Computed values

| Crystal | Symmetry | System | Theory | Calculated E_g (direct) [eV] |
|---|---|---|---|---|
| AgInAsCl | I212121 | - | HSE06@PBE | 1.219 |
| HfZrTe2Se2 | - | two-dimensional crystal, isotropic in-plane strain of +0.8% | HSE06 | 0.353 |